Calculated properties

[r2SCAN meta-GGA] zinc-blende GaSb (space group F-43m, cubic), Pd(i) diffusion, net charge 0: migration barrier (in all three dimensions) = 0.35 eV
[r2SCAN on a learned potential's paths] β-TaLi3O4 (space group C2/c, monoclinic), Li(i) diffusion, ion charge: 1, path: the easiest that leads in all three directions: migration barrier in all three directions = 0.52 eV
[r2SCAN with HSE06 band edges] Cd3MgO4 (space group P-43m, cubic), Mg(i) defect, optimal growth conditions for forming the defect (remark: further charges may be stable): formation energy with Fermi level in mid gap = -0.50 eV
[r2SCAN+rVV10] ZnBa2Se3(101) slab (space group Pnma, orthorhombic), terminated by a half-occupied layer of Zn, with 2 Se beneath, from the bulk band edges: ionization potential = 5.31 eV